Calculated properties

formula & symmetry & system & method & computed E$_g$ [eV] \\
\hline
Cl1 Cs1 F1 Rb1 & P4/mmm, No. 123 & - & GW (G0W0 from PBEsol) & 7.48 \\
As1 Mg3 P1 & Cmme, No. 67 & under biaxial strain of -1% in the (100) plane & HSE06@PBE & 1.26 \\